Computed values

Within HSE06 hybrid DFT, K3Au5Tl (Imma) (r2SCAN structure, axes a < c < b) is found to have a product ρλ of resistivity and mean free path (constant mean free path, along a) of 31.2 ×10⁻¹⁶ Ω m², a product ρλ of resistivity and mean free path (constant mean free path, along b) of 54.5 ×10⁻¹⁶ Ω m², a product ρλ of resistivity and mean free path (constant mean free path, along c) of 43.9 ×10⁻¹⁶ Ω m² and a product ρλ of resistivity and mean free path (constant mean free path, from the conductivity's mean over directions) of 41.0 ×10⁻¹⁶ Ω m².
Within r2SCAN meta-GGA, ZrIn2 (I41/amd) (r2SCAN structure) is found to have a product ρλ of resistivity and mean free path (constant mean free path, along a) of 21.5 ×10⁻¹⁶ Ω m², a product ρλ of resistivity and mean free path (constant mean free path, along c) of 32.5 ×10⁻¹⁶ Ω m² and a product ρλ of resistivity and mean free path (constant mean free path, from the conductivity's mean over directions) of 24.2 ×10⁻¹⁶ Ω m².
Within r2SCAN+SOC, barium nickel phosphide (BaNi2P2) (I4/mmm) (r2SCAN structure) is found to have a product ρλ of resistivity and mean free path (constant mean free path, along a) of 8.18 ×10⁻¹⁶ Ω m², a product ρλ of resistivity and mean free path (constant mean free path, along c) of 25.9 ×10⁻¹⁶ Ω m² and a product ρλ of resistivity and mean free path (constant mean free path, from the conductivity's mean over directions) of 10.6 ×10⁻¹⁶ Ω m².
AlB2-type NbB2 (P6/mmm) (r2SCAN structure) was studied in r2SCAN+SOC, where its product ρλ of resistivity and mean free path (constant mean free path, along a) equals 6.15 ×10⁻¹⁶ Ω m², its product ρλ of resistivity and mean free path (constant mean free path, along c) equals 5.88 ×10⁻¹⁶ Ω m² and its product ρλ of resistivity and mean free path (constant mean free path, from the conductivity's mean over directions) equals 6.06 ×10⁻¹⁶ Ω m².
Within GGA-PBEsol, the La-Pd-Al compound LaPd2Al3 (P6/mmm) (r2SCAN structure) is found to have a product ρλ of resistivity and mean free path (constant mean free path, along a) of 10.7 ×10⁻¹⁶ Ω m², a product ρλ of resistivity and mean free path (constant mean free path, along c) of 14.9 ×10⁻¹⁶ Ω m² and a product ρλ of resistivity and mean free path (constant mean free path, from the conductivity's mean over directions) of 11.8 ×10⁻¹⁶ Ω m².
YSn2 (Cmcm) (r2SCAN structure, axes c < a < b) was studied in GGA-PBEsol, where its product ρλ of resistivity and mean free path (constant mean free path, along a) equals 17.2 ×10⁻¹⁶ Ω m², its product ρλ of resistivity and mean free path (constant mean free path, along b) equals 21.2 ×10⁻¹⁶ Ω m², its product ρλ of resistivity and mean free path (constant mean free path, along c) equals 12.1 ×10⁻¹⁶ Ω m² and its product ρλ of resistivity and mean free path (constant mean free path, from the conductivity's mean over directions) equals 16.0 ×10⁻¹⁶ Ω m².
LaRu3Si2 (P6/mmm) (r2SCAN structure) was studied in LAK, where its product ρλ of resistivity and mean free path (constant mean free path, along a) equals 61.8 ×10⁻¹⁶ Ω m², its product ρλ of resistivity and mean free path (constant mean free path, along c) equals 20.2 ×10⁻¹⁶ Ω m² and its product ρλ of resistivity and mean free path (constant mean free path, from the conductivity's mean over directions) equals 36.6 ×10⁻¹⁶ Ω m².
Zr3In (Pm-3m) (r2SCAN structure) was studied in GGA-PBEsol, where its product ρλ of resistivity and mean free path (constant mean free path) equals 15.0 ×10⁻¹⁶ Ω m².
Within TASK, fcc Ca (remark: not checked against measurements) is found to have a product ρλ of resistivity and mean free path (constant mean free path) of 16.5 ×10⁻¹⁶ Ω m².
the Li-Pt compound Li2Pt (P6/mmm) (r2SCAN structure) was studied in HSE06 hybrid DFT (remark: the lattice has imaginary phonons at 295 K in one or more functionals), where its product ρλ of resistivity and mean free path (constant mean free path, along a) equals 25.6 ×10⁻¹⁶ Ω m², its product ρλ of resistivity and mean free path (constant mean free path, along c) equals 6.79 ×10⁻¹⁶ Ω m² and its product ρλ of resistivity and mean free path (constant mean free path, from the conductivity's mean over directions) equals 13.3 ×10⁻¹⁶ Ω m².
Within HSE06 hybrid DFT, the Rh-Ga compound RhGa3 (Cmcm) (r2SCAN structure, axes a < c < b) is found to have a product ρλ of resistivity and mean free path (constant mean free path, along a) of 20.3 ×10⁻¹⁶ Ω m², a product ρλ of resistivity and mean free path (constant mean free path, along b) of 14.7 ×10⁻¹⁶ Ω m², a product ρλ of resistivity and mean free path (constant mean free path, along c) of 14.2 ×10⁻¹⁶ Ω m² and a product ρλ of resistivity and mean free path (constant mean free path, from the conductivity's mean over directions) of 16.0 ×10⁻¹⁶ Ω m².
strontium arsenide (SrAs3) (C2/m) (r2SCAN structure, axes c < b < a) was studied in GGA-PBEsol (remark: without dispersion, so weakly bound layers or chains may lie too far apart), where its product ρλ of resistivity and mean free path (constant mean free path, from the conductivity's mean over directions) equals 124 ×10⁻¹⁶ Ω m².
Within r2SCAN meta-GGA, Nd2CuO4-type La2PdO4 (r2SCAN structure) (remark: it has a gap, or nearly one, in some functional, so may be no metal) is found to have a product ρλ of resistivity and mean free path (constant mean free path, along a) of 29.6 ×10⁻¹⁶ Ω m², a product ρλ of resistivity and mean free path (constant mean free path, along c) of 7310 ×10⁻¹⁶ Ω m² and a product ρλ of resistivity and mean free path (constant mean free path, from the conductivity's mean over directions) of 44.4 ×10⁻¹⁶ Ω m².
Within LAK, L12 TiPt3 (r2SCAN structure) is found to have a product ρλ of resistivity and mean free path (constant mean free path) of 37.5 ×10⁻¹⁶ Ω m².
Within GGA-PBEsol, the Sc-Cu-Sn compound ScCu4Sn (F-43m) (r2SCAN structure) (remark: the lattice has imaginary phonons at 295 K in one or more functionals) is found to have a product ρλ of resistivity and mean free path (constant mean free path) of 11.9 ×10⁻¹⁶ Ω m².
rubidium lanthanum niobium oxide (Rb2LaNb2O7) (Cmcm) (r2SCAN structure, axes c < b < a) was studied in HSE06 hybrid DFT, where its product ρλ of resistivity and mean free path (constant mean free path, along a) equals 617000 ×10⁻¹⁶ Ω m², its product ρλ of resistivity and mean free path (constant mean free path, along b) equals 33.7 ×10⁻¹⁶ Ω m², its product ρλ of resistivity and mean free path (constant mean free path, along c) equals 32.1 ×10⁻¹⁶ Ω m² and its product ρλ of resistivity and mean free path (constant mean free path, from the conductivity's mean over directions) equals 49.3 ×10⁻¹⁶ Ω m².